magnesium monosulfide (MgS) [P6<sub>3</sub>/mmc, #194] was studied in DFT-r2SCAN, where its formation energy equals -1.55 eV per atom. As measured, MgS (Fm-3m) has a formation enthalpy of -346 kJ/mol (298.15 K).